{"compound": "gaseous Ta(OH)2", "system": "name: dihydroxotantalum", "method": "ωB97X-D3(BJ)", "remark": "a ground state's spin is unsure", "net Hirshfeld charge on the Ta atom [e]": 0.31, "Hirshfeld (stockholder) charge on each hydroxo group [e]": -0.16, "net Hirshfeld spin population at the Ta site": 1.00, "Hirshfeld spin per OH ligand": 0.00}
{"compound": "gaseous Ta(NEt)H3⁺", "system": "doublet, cation of: (ethylimido)trihydridotantalum", "method": "ωB97X-D3(BJ)", "net Hirshfeld charge on the Ta atom [e]": 0.97, "Hirshfeld charge on the ethylimido ligand [e]": 0.25, "Hirshfeld charge q per single-atom H ligand on the central Ta [e]": -0.07, "net Hirshfeld spin population at the Ta site": 0.14, "Hirshfeld spin population on the ethylimido ligand": 0.83, "Hirshfeld spin population on each terminal H atom bonded to the central Ta": 0}
{"compound": "gaseous TaMe2⁺", "system": "triplet, cation of: dimethyltantalum", "method": "ωB97X-D3(BJ)", "net Hirshfeld charge on the Ta atom [e]": 0.94, "Hirshfeld charge q(CH3) of each methyl ligand [e]": 0.03, "net Hirshfeld spin population at the Ta site": 1.91, "Hirshfeld spin density on each methyl ligand": 0.04}
{"compound": "gaseous Ta(vinyl)Cl4⁺", "system": "doublet, rearranged, cation of: tetrachloro(vinyl)tantalum", "method": "ωB97X-D3(BJ)", "net Hirshfeld charge on the Ta atom [e]": 0.64, "least positive Hirshfeld charge at a single Cl center [e]": -0.02, "maximum Hirshfeld atomic charge q_max(Cl) [e]": 0.20, "net Hirshfeld spin population at the Ta site": 0.42, "minimum Hirshfeld spin population on any Cl atom": 0.03, "maximum Hirshfeld Nα − Nβ on one Cl atom": 0.09}
{"compound": "gaseous TaOF", "system": "name: fluorooxotantalum", "method": "ωB97X-D3(BJ)", "net Hirshfeld charge on the Ta atom [e]": 0.59, "net Hirshfeld charge on the O atom [e]": -0.38, "net Hirshfeld charge on the F atom [e]": -0.21}
{"compound": "gaseous TaCl5(C2H4)⁺", "system": "doublet, rearranged, cation of: pentachloro(ethylene)tantalum", "method": "ωB97X-D3(BJ)", "net Hirshfeld charge on the Ta atom [e]": 0.65, "least positive Hirshfeld charge at a single Cl center [e]": -0.01, "maximum Hirshfeld atomic charge q_max(Cl) [e]": 0.06, "net Hirshfeld spin population at the Ta site": 0.01, "minimum Hirshfeld spin population on any Cl atom": 0.00, "maximum Hirshfeld Nα − Nβ on one Cl atom": 0.17}
{"compound": "gaseous TaCl2(OMe)⁻", "system": "doublet, anion of: dichloro(methoxo)tantalum", "method": "ωB97X-D3(BJ)", "net Hirshfeld charge on the Ta atom [e]": -0.03, "Hirshfeld charge on each Cl atom [e]": -0.36, "sum of Hirshfeld atomic charges over the OCH3 ligand [e]": -0.26, "net Hirshfeld spin population at the Ta site": 0.89, "unpaired spin population on each chlorine from Hirshfeld analysis": 0.06, "Hirshfeld α − β electron population of the CH3O fragment": 0.00}
{"compound": "gaseous TaO2", "system": "name: tantalum dioxide", "method": "ωB97X-D3(BJ)", "net Hirshfeld charge on the Ta atom [e]": 0.81, "Hirshfeld charge on each O atom [e]": -0.41, "net Hirshfeld spin population at the Ta site": 1.03, "unpaired spin population on each oxygen from Hirshfeld analysis": -0.01}
{"compound": "gaseous Ta(NtBu)(NEt2)", "system": "name: (tert-butylimido)(diethylamido)tantalum", "method": "ωB97X-D3(BJ)", "net Hirshfeld charge on the Ta atom [e]": 0.27, "NtBu Hirshfeld charge [e]": -0.26, "sum of Hirshfeld atomic charges over the diethylamido ligand [e]": -0.02}
{"compound": "gaseous Ta(NtBu)Cl", "system": "name: (tert-butylimido)chlorotantalum", "method": "ωB97X-D3(BJ)", "net Hirshfeld charge on the Ta atom [e]": 0.40, "NtBu Hirshfeld charge [e]": -0.21, "net Hirshfeld charge on the Cl atom [e]": -0.19}
{"compound": "gaseous Ta(O)Me⁻", "system": "doublet, anion of: methyloxotantalum", "method": "ωB97X-D3(BJ)", "net Hirshfeld charge on the Ta atom [e]": -0.15, "net Hirshfeld charge on the O atom [e]": -0.51, "total Hirshfeld charge of the methyl group [e]": -0.35, "net Hirshfeld spin population at the Ta site": 0.99, "net Hirshfeld spin population at the O site": -0.01, "spin population on the CH₃ ligand from Hirshfeld analysis": 0.02}
{"compound": "gaseous TaO(OH)2⁻", "system": "singlet, anion of: dihydroxooxotantalum", "method": "ωB97X-D3(BJ)", "net Hirshfeld charge on the Ta atom [e]": 0.09, "partial charge (Hirshfeld) of the lone O on central Ta [e]": -0.53, "Hirshfeld (stockholder) charge on each hydroxo group [e]": -0.28}
{"compound": "gaseous TaCl4(OMe)⁺", "system": "doublet, cation of: tetrachloro(methoxo)tantalum", "method": "ωB97X-D3(BJ)", "net Hirshfeld charge on the Ta atom [e]": 0.75, "least positive Hirshfeld charge at a single Cl center [e]": -0.02, "maximum Hirshfeld atomic charge q_max(Cl) [e]": 0.09, "sum of Hirshfeld atomic charges over the OCH3 ligand [e]": 0.12, "net Hirshfeld spin population at the Ta site": 0.01, "minimum Hirshfeld spin population on any Cl atom": 0.00}
{"compound": "gaseous TaCl3(NMe2)", "system": "name: trichloro(dimethylamido)tantalum", "method": "ωB97X-D3(BJ)", "net Hirshfeld charge on the Ta atom [e]": 0.54, "least positive Hirshfeld charge at a single Cl center [e]": -0.19, "maximum Hirshfeld atomic charge q_max(Cl) [e]": -0.18, "Hirshfeld charge on the NMe2 ligand [e]": 0.02, "net Hirshfeld spin population at the Ta site": 0.80, "minimum Hirshfeld spin population on any Cl atom": 0.05}
{"compound": "gaseous TaO(OMe)2⁺", "system": "singlet, cation of: dimethoxooxotantalum", "method": "ωB97X-D3(BJ)", "net Hirshfeld charge on the Ta atom [e]": 1.26, "partial charge (Hirshfeld) of the lone O on central Ta [e]": -0.32, "net Hirshfeld charge per methoxo group [e]": 0.03}
{"compound": "gaseous Ta(CF3)F4⁻", "system": "doublet, anion of: tetrafluoro(trifluoromethyl)tantalum", "method": "ωB97X-D3(BJ)", "net Hirshfeld charge on the Ta atom [e]": 0.59, "sum of Hirshfeld atomic charges over the CF3 group [e]": -0.38, "Hirshfeld charge q per single-atom F ligand on the central Ta [e]": -0.30, "net Hirshfeld spin population at the Ta site": 0.81, "Hirshfeld-integrated spin density ρs on the trifluoromethyl group": 0.08, "Hirshfeld spin population on each terminal F atom bonded to the central Ta": 0.04}